First-principles data

Within HSE06, Bi_Sn in cassiterite (SnO2) (charge 0, spin 1/2, about D2h symmetry, nucleus: Sn with 6 O at 2.04 to 2.08 Å, 3.78 Å from the atom with the most spin, mean of 4 alike) (remark: the isotropic part lacks core polarization) is found to have an a_iso(¹¹⁹Sn) of -160 MHz and an anisotropic part (A∥ − a)/2 of the ¹¹⁹Sn hyperfine interaction of -3.19 MHz.